EtOH adsorbed on bare α-quartz SiO2(0001), closed by siloxane bridges, coverage 0.70 per nm², intact by CCSD(T)-corrected RPA+rSE//r2SCAN+rVV10 (remark: not checked against measurements) => adsorption energy (negative if bound) -0.25 eV
HI adsorbed on bare α-Al2O3(0001), coverage 0.73 per nm², intact by HSE06-D3//r2SCAN+rVV10 (remark: not checked against measurements; at best metastable, as a reacted form is lower in r2SCAN+rVV10) => adsorption energy (negative if bound) -0.69 eV
ZrCl4 on Si(100)(2×1) with a single OH and a single H on each dimer, the OH groups aligned on one side of the row, coverage 0.85 per nm², intact by r2SCAN+rVV10 (remark: not checked against measurements) => adsorption energy (negative if bound) -1.25 eV
ZrCl4 on amorphous HfO2 with 6.7 OH/nm², coverage 0.84 per nm², intact by RPA@PBEsol//r2SCAN+rVV10 (remark: not checked against measurements; one small patch, and a learned potential made the glass; a bond of the surface opens) => adsorption energy (negative if bound) -2.55 eV